{"formula": "single Mn adatom at an A step (with a square microfacet) of Al(111)", "xc": "PBEsol", "remark": "the same calculation in r2SCAN+rVV10 missed its lab check on metal adatoms; the adatom is metastable, as it's lower once it enters or rearranges the surface", "adsorption energy at the step foot, relative to the free atom (negative = bound) [eV]": -3.617}
{"formula": "single Ta adatom at an A step (with a square microfacet) of Pd(111)", "xc": "RPBE", "remark": "the same calculation in r2SCAN+rVV10 missed its lab check on metal adatoms; the adatom is metastable, as it's lower once it enters or rearranges the surface; the slab's magnetism may be an artefact", "adsorption energy at the step foot, relative to the free atom (negative = bound) [eV]": -8.140}
{"formula": "isolated Hf atom adsorbed at the B-type ledge of Cu(111) (triangular microfacet geometry)", "xc": "r2SCAN+rVV10", "remark": "this method missed its lab check on metal adatoms; the adatom is metastable, as it's lower once it enters or rearranges the surface", "adsorption energy at the step foot, relative to the free atom (negative = bound) [eV]": -5.724}
{"formula": "stepped Ag(100) surface with a single Pt adatom at a close-packed step", "xc": "PBEsol", "remark": "the same calculation in r2SCAN+rVV10 missed its lab check on metal adatoms; the adatom is metastable, as it's lower once it enters or rearranges the surface", "adsorption energy at the step foot, relative to the free atom (negative = bound) [eV]": -5.316}